Computed values

cubic CdTe by HSE06@PBE → computed direct gap Eg,dir 1.354 eV; vs experiment: band gap = 1.56 eV (zincblende, 300 K)
H2KLiS2 (space group P-4m2, #115) by PBE+D3(BJ) (remark: doubtful) → reciprocal of the direction-averaged inverse hole effective mass 1.141 mₑ
C6GeSi5 (space group P31m, #157), constrained to the SnSi5C6 lattice by GFN1-xTB (tight binding) (remark: without LO-TO splitting) → ω_max(Γ) 723 cm-1
Ge2SSe (space group P4/nmm) by optB86b-vdW (remark: doubtful: it includes the strain energy of another functional's geometry) → ΔEf -0.28 eV atom⁻¹
CsCl-type AuMg by PW91 → computed band gap 0.00 eV
Mo2NbTa (space group Pmmm, #47) by DFT-PBE → mean density of states in a window of roughly ±0.2 eV centred on EF 0.641 states/eV per atom, average electron speed at the Fermi level 6.916 10⁵ m/s, GH 74.69 GPa, Hill-averaged Young's modulus 201.2 GPa, Poisson's ratio (Hill) 0.347, aggregate compressional wave velocity VP 5.288 km/s
Pt4Ni2Ge3 (space group Amm2) by DFT (LDA) → atomic volume 14.0 A^3/atom
C4Co4SrY (space group F222, #22) by MACE-MPA-0 (machine-learned potential) (remark: without LO-TO splitting) → ω_max(Γ) 684 cm-1